First-principles data

magnesium sulphide (F-43m, no. 216) / r²SCAN / total (electronic + ionic) dielectric constant: 6.2; vs lab value: MgS (rock salt, Fm-3m): static permittivity = 11
In7N2P4As (R3m) / MACE-MPA-0 (machine-learned potential) / elastic stiffness constant C44: 21.84 GPa / Poisson's ratio (Voigt–Reuss–Hill average): 0.333 / empirical-model Hv: 3.970 GPa / isotropic aggregate V_P: 4.519 km s⁻¹ / transverse acoustic velocity v_T in polycrystalline form: 2.262 km s⁻¹ / Θ_D (elastic): 262.6 K
Cs2Rb2AuI2Br (Cmmm) / GGA-PBEsol / transverse acoustic velocity v_T in polycrystalline form: 1.102 km s⁻¹ / Θ_D (elastic): 100.7 K
ZnHgWO4 (Cc, no. 9) / GGA-PBEsol / isotropic aggregate V_P: 3.583 km s⁻¹ / transverse acoustic velocity v_T in polycrystalline form: 1.936 km s⁻¹ / Θ_D (elastic): 262.9 K